formula & symmetry & theory & result \\
\hline
YScNi2Al & Imm2 & r²SCAN & ⟨q$_{Bader}$⟩(Y) 1.52 e; ⟨q$_{Bader}$⟩(Sc) 1.49 e; ⟨q$_{Bader}$⟩(Ni) -1.73 e; ⟨q$_{Bader}$⟩(Al) 0.45 e \\
Sn2SiSe4 & P21/m & r²SCAN+rVV10 & ⟨q$_{Bader}$⟩(Sn) 0.97 e; ⟨q$_{Bader}$⟩(Si) 2.25 e; ⟨q$_{Bader}$⟩(Se) -1.05 e \\
Ba$_2$Cu$_2$RhF$_{12}$ & P$\bar{1}$, no. 2 & r²SCAN+U & ⟨q$_{Bader}$⟩(Ba) 1.78 e; ⟨q$_{Bader}$⟩(Cu) 1.44 e; ⟨q$_{Bader}$⟩(Rh) 2.00 e; ⟨q$_{Bader}$⟩(F) -0.70 e \\
CuC$_3$N$_7$H$_4$ & P$\bar{1}$, no. 2 & r²SCAN+rVV10 & ⟨q$_{Bader}$⟩(Cu) 1.10 e; ⟨q$_{Bader}$⟩(C) 0.36 e; ⟨q$_{Bader}$⟩(N) -0.36 e; ⟨q$_{Bader}$⟩(H) 0.09 e \\
Zr4CoIr & I422 & r²SCAN & ⟨q$_{Bader}$⟩(Zr) 1.02 e; ⟨q$_{Bader}$⟩(Co) -1.55 e; ⟨q$_{Bader}$⟩(Ir) -2.52 e \\
ScNiZn$_5$ & P4/mmm, no. 123 & r²SCAN & ⟨q$_{Bader}$⟩(Sc) 1.49 e; ⟨q$_{Bader}$⟩(Ni) -0.59 e; ⟨q$_{Bader}$⟩(Zn) -0.18 e \\
V$_2$FeIr$_9$ & P4/mmm, no. 123 & r²SCAN & ⟨q$_{Bader}$⟩(V) 1.41 e; ⟨q$_{Bader}$⟩(Fe) 0.92 e; ⟨q$_{Bader}$⟩(Ir) -0.42 e \\
MgPd$_{14}$Ga & P4/mmm, no. 123 & r²SCAN & ⟨q$_{Bader}$⟩(Mg) 1.62 e; ⟨q$_{Bader}$⟩(Pd) -0.17 e; ⟨q$_{Bader}$⟩(Ga) 0.72 e \\
CoNi6Zn3 & P21/m & r²SCAN & ⟨q$_{Bader}$⟩(Co) 0.14 e; ⟨q$_{Bader}$⟩(Ni) -0.15 e; ⟨q$_{Bader}$⟩(Zn) 0.25 e \\
LaZn$_2$Ga$_4$ & Cmmm, no. 65 & r²SCAN & ⟨q$_{Bader}$⟩(La) 1.48 e; ⟨q$_{Bader}$⟩(Zn) -0.27 e; ⟨q$_{Bader}$⟩(Ga) -0.23 e \\
In$_2$AlCrS$_6$ & C2/c, no. 15 & r²SCAN & ⟨q$_{Bader}$⟩(In) 1.37 e; ⟨q$_{Bader}$⟩(Al) 2.37 e; ⟨q$_{Bader}$⟩(Cr) 1.44 e; ⟨q$_{Bader}$⟩(S) -1.09 e \\
Sr$_2$P$_2$S$_6$·10H$_2$O & P$\bar{1}$, no. 2 & r²SCAN+rVV10 & ⟨q$_{Bader}$⟩(Sr) 1.68 e; ⟨q$_{Bader}$⟩(H) 0.61 e; ⟨q$_{Bader}$⟩(P) 1.39 e; ⟨q$_{Bader}$⟩(O) -1.26 e; ⟨q$_{Bader}$⟩(S) -0.94 e \\
In$_2$GaF$_6$ & C2/m, no. 12 & r²SCAN & ⟨q$_{Bader}$⟩(In) 1.22 e; ⟨q$_{Bader}$⟩(Ga) 2.21 e; ⟨q$_{Bader}$⟩(F) -0.78 e \\
SrMg6Zn6 & Immm & r²SCAN & ⟨q$_{Bader}$⟩(Sr) 1.20 e; ⟨q$_{Bader}$⟩(Zn) -1.42 e \\
beta-Y$_2$NCl$_3$ & - & r²SCAN & ⟨q$_{Bader}$⟩(Y) 2.08 e; ⟨q$_{Bader}$⟩(N) -1.85 e; ⟨q$_{Bader}$⟩(Cl) -0.77 e \\
LaAl$_3$Br$_{12}$ & P3$_1$21, no. 152 & r²SCAN+rVV10 & ⟨q$_{Bader}$⟩(La) 2.02 e; ⟨q$_{Bader}$⟩(Al) 2.36 e; ⟨q$_{Bader}$⟩(Br) -0.76 e \\
Hf2Zr13 & P-1 & r²SCAN & ⟨q$_{Bader}$⟩(Hf) -1.00 e; ⟨q$_{Bader}$⟩(Zr) 0.15 e \\
C$_{30}$H$_2$F$_{20}$O$_4$Pt & P$\bar{1}$, no. 2 & r²SCAN+rVV10 & ⟨q$_{Bader}$⟩(Pt) 1.05 e; ⟨q$_{Bader}$⟩(H) 0.09 e; ⟨q$_{Bader}$⟩(C) 0.54 e; ⟨q$_{Bader}$⟩(O) -1.09 e; ⟨q$_{Bader}$⟩(F) -0.66 e \\
Nb4PtC2 & Cmcm & r²SCAN & ⟨q$_{Bader}$⟩(Nb) 1.42 e; ⟨q$_{Bader}$⟩(Pt) -1.82 e; ⟨q$_{Bader}$⟩(C) -1.92 e \\
CoZr$_6$Cl$_{15}$ & Im$\bar{3}$m, no. 229 & r²SCAN & ⟨q$_{Bader}$⟩(Co) -2.23 e; ⟨q$_{Bader}$⟩(Zr) 2.06 e; ⟨q$_{Bader}$⟩(Cl) -0.67 e \\
SrCaZn$_2$Ge$_2$ & P$\bar{3}$m1, no. 164 & r²SCAN & ⟨q$_{Bader}$⟩(Sr) 1.39 e; ⟨q$_{Bader}$⟩(Ca) 1.42 e; ⟨q$_{Bader}$⟩(Zn) -0.12 e; ⟨q$_{Bader}$⟩(Ge) -1.29 e \\
In$_3$Ga$_9$Sn$_2$ & Immm, no. 71 & r²SCAN & ⟨q$_{Bader}$⟩(In) 0.30 e; ⟨q$_{Bader}$⟩(Ga) -0.10 e; ⟨q$_{Bader}$⟩(Sn) 0.01 e \\
CaAu$_6$Al$_3$ & P1, no. 1 & r²SCAN & ⟨q$_{Bader}$⟩(Ca) 1.46 e; ⟨q$_{Bader}$⟩(Au) -1.17 e; ⟨q$_{Bader}$⟩(Al) 1.86 e \\
Sr3Ag2Sn2 & Pbcm & r²SCAN & ⟨q$_{Bader}$⟩(Sr) 1.34 e; ⟨q$_{Bader}$⟩(Ag) -0.69 e; ⟨q$_{Bader}$⟩(Sn) -1.31 e \\